Simulation summary

HSE06+D3(BJ) run on hexagonal WMo2Se4Te2 [P-6m2, hexagonal] finished: computed band gap = 0.85 eV
HISS run on monoclinic CoPt2Ni8 [C2/m, monoclinic], ε_biax = -0.5% in the (010) plane finished: computed band gap = 0.00 eV
HISS run on trigonal W2MoSiC4 [P3m1, trigonal], ε_biax = -1% in the (0001) plane finished: computed band gap = 0.00 eV
HSE06 hybrid DFT run on Ge3SSe2Te3 [P3m1] finished: computed band gap = 0.00 eV
DD-r²SCANH run on monoclinic YAgSSe [P2_1, monoclinic], under an applied pressure of 2 GPa finished: computed band gap = 2.05 eV
rMS-RPBEl run on tetragonal W5Rh [P4/mmm, tetragonal], in the Cr5Rh lattice finished: computed band gap = 0.00 eV
HSEsol run on MnCo7 [P-6m2] finished: computed band gap = 0.00 eV
DFT (PBEsol) run on orthorhombic Zr2NiSi [Pmma, orthorhombic] finished: computed band gap = 0.00 eV